Calculated properties

transition state of the gas-phase abstraction reaction between WOF4 and SiCl3 to give WOF3 and SiCl3F, doublet-state reaction / ωB97X-D3(BJ) / W-F distance (breaking bond) 1.92 Å / Mayer bond index of the breaking W···F bond 0.75 / incipient Si–F bond distance 2.29 Å / Mayer bond order of the developing silicon–fluorine bond 0.23
WO(OH)3F + H2O → WO(OH)4 + HF (gas-phase protonolysis) / ωB97X-D3(BJ) / length of the reacting W–F bond in the first reactant 1.91 Å / MBO(W–F) for the reacting bond in the first reactant 0.87 / Hirshfeld charge of W in the first reactant 0.91 e / H–O interatomic distance for the bond undergoing reaction in the second reactant 0.96 Å / Mayer bond order of the second reactant's reacting hydrogen–oxygen bond 1.00